| formula | system | functional | remark | shortest edge of the pseudocubic cell [Å] | middle edge of the pseudocubic cell [Å] | longest edge of the pseudocubic cell [Å] |
|---|---|---|---|---|---|---|
| orthorhombic antipolar Hf0.5Zr0.5O2 (space group No. 61, Pbca) containing lanthanum on 12.5% of its cation sites and charge-balancing oxygen vacancies on 3.12% of its O sites | clamped to the polar phase's (111) plane at +2% biaxial strain, in its own lowest orientation, one quasi-random Hf14Zr14La4O62 cell | PBEsol | not checked against measurements | 5.124 | 5.188 | 5.303 |
| antipolar orthorhombic (Pbca) HfO2 with Sr on 6.25% of the cation sites and compensating vacancies on 3.12% of the O sites | clamped to the polar phase's (001) plane at +2% biaxial strain, in its own lowest orientation, one quasi-random Hf30Sr2O62 cell | LDA | not checked against measurements | 4.918 | 5.081 | 5.311 |
| polar orthorhombic HfO2 (space group 29) with cation-site Lu at 6.25% and compensating O vacancies on 1.56% of the O sublattice | clamped to the polar phase's (001) plane at 0% biaxial strain, in its own lowest orientation, one quasi-random Hf30Lu2O63 cell | r2SCAN+rVV10 | not checked against measurements | 5.029 | 5.067 | 5.238 |
| orthorhombic antipolar HfO2 (space group No. 61, Pbca) containing yttrium on 6.25% of its cation sites and charge-balancing oxygen vacancies on 1.56% of its O sites | clamped to the polar phase's (001) plane at +1% biaxial strain, in its own lowest orientation, one quasi-random Hf30Y2O63 cell | LDA | not checked against measurements | 4.946 | 5.042 | 5.246 |
| orthorhombic antipolar HfO2 (space group No. 61, Pbca) containing scandium on 6.25% of its cation sites and charge-balancing oxygen vacancies on 1.56% of its O sites | clamped to the polar phase's (111) plane at 0% biaxial strain, in its own lowest orientation, one quasi-random Hf30Sc2O63 cell | PBEsol | not checked against measurements | 5.003 | 5.053 | 5.225 |
| polar o-phase (Pca21) ZrO2 containing uncompensated O vacancies at a site concentration of 1.56% | clamped to the polar phase's (111) plane at +2% biaxial strain, in its own lowest orientation, Zr32O63 cell | LDA | not checked against measurements | 5.055 | 5.059 | 5.254 |
| antipolar orthorhombic (Pbca) HfO2 with S on 1.56% of the anion sites | stress-free, Hf32O63S cell | PBEsol | not checked against measurements | 5.009 | 5.054 | 5.236 |
| polar orthorhombic (Pca21) HfO2 with La on 6.25% of the cation sites and Nb on 6.25% of the cation sites | clamped to the polar phase's (001) plane at -2% biaxial strain, in its own lowest orientation, one quasi-random Hf28La2Nb2O64 cell | r2SCAN+rVV10 | not checked against measurements | 4.957 | 5.152 | 5.277 |
| polar orthorhombic (Pca21) HfO2 with Ca on 6.25% of the cation sites and compensating vacancies on 3.12% of the O sites | clamped to the polar phase's (111) plane at +2% biaxial strain, in its own lowest orientation, one quasi-random Hf30Ca2O62 cell | LDA | not checked against measurements | 5.023 | 5.070 | 5.219 |
| orthorhombic antipolar Hf0.25Zr0.75O2 (space group No. 61, Pbca) containing scandium on 6.25% of its cation sites and charge-balancing oxygen vacancies on 1.56% of its O sites | stress-free, one quasi-random Zr23Hf7Sc2O63 cell | r2SCAN+rVV10 | not checked against measurements | 5.024 | 5.086 | 5.243 |
| antipolar ZrO2 (orthorhombic, Pbca, No. 61) with site occupancies of 3.12% Y (cation) and 1.56% H (anion) | stress-free, one quasi-random Zr31YO63H cell | r²SCAN | not checked against measurements | 5.052 | 5.108 | 5.273 |
| antipolar Pbca phase of HfO2 with Si and Sn substituted on 6.25% and 6.25% of the cation sites, respectively | stress-free, one quasi-random Hf28Si2Sn2O64 cell | LDA | not checked against measurements | 4.929 | 4.999 | 5.141 |
| Ti-doped polar orthorhombic ZrO2 (Pca2₁) with Ti on 12.5% of cation sites | clamped to the polar phase's (001) plane at 0% biaxial strain, in its own lowest orientation, one quasi-random Zr28Ti4O64 cell | r²SCAN | not checked against measurements | 5.030 | 5.074 | 5.295 |
| m-phase ZrO2 (P21/c) containing germanium at 3.12% and tin at 3.12% of all cations | stress-free, one quasi-random Zr30GeSnO64 cell | PBEsol | not checked against measurements | 5.122 | 5.179 | 5.319 |
| antipolar Pbca phase of Hf0.25Zr0.75O2 with 3.12% Ti substitution on the cation sublattice | stress-free, one quasi-random Zr24Hf7TiO64 cell | r²SCAN | not checked against measurements | 5.026 | 5.082 | 5.252 |
| antipolar Pbca phase of ZrO2 with Y and Nb substituted on 6.25% and 6.25% of the cation sites, respectively | clamped to the polar phase's (001) plane at +2% biaxial strain, in its own lowest orientation, one quasi-random Zr28Y2Nb2O64 cell | r2SCAN+rVV10 | not checked against measurements | 4.957 | 5.170 | 5.381 |